Simulation summary

We ran PBEsol on the Na₃Bi (110) surface (space group Fm3̄m, No. 225) (film thickness 16.1 Å) and found that its workfunction is 3.31 eV.
When the clinopyroxene MgGeO₃ (001) surface (space group C2/c, No. 15) (film thickness 10.2 Å) is calculated with PET-MAD-S 1.6 (machine-learned potential), the surface formation energy is 1.26 J/m2.
When the Ti₄NbRu₅ (101) surface (space group P4/m, No. 83) (film thickness 5.6 Å) is calculated with r²SCAN+rVV10, the density of electronic states g(E) within roughly 0.2 eV on either side of the Fermi level is 0.792 states/eV per atom.
We ran PBE+D3(BJ) on the v(Sn)× defect (site 3 of 3) in Sn₃S₂Se₄ (space group P3m1, No. 156) (cell size N_atoms = 36) and found that its calculated energy of the lowest unoccupied state relative to the highest occupied state is 0.200 eV and its calculated largest energy gap near the Fermi level is 0.204 eV.